First-principles data

According to r2SCAN+rVV10, amorphous Al83Hf17 oxynitride with 28% N (remark: a learned potential made the glass) has a Cahill-Pohl minimum thermal conductivity at 300 K of 1.3 W/(m·K), a Cahill-Pohl lower limit to the thermal conductivity at high T of 1.7 W/(m·K), a longitudinal sound speed cL of 7.19 km s⁻¹ and a transverse speed of sound of 3.90 km s⁻¹.
According to r2SCAN+rVV10, amorphous Si33Ge32Te35 (remark: a learned potential made the glass; its conductivities tend to be high) has a Cahill-Pohl minimum thermal conductivity at 300 K of 0.44 W/(m·K), a Cahill-Pohl lower limit to the thermal conductivity at high T of 0.45 W/(m·K), a longitudinal sound speed cL of 3.47 km s⁻¹ and a transverse speed of sound of 2.01 km s⁻¹.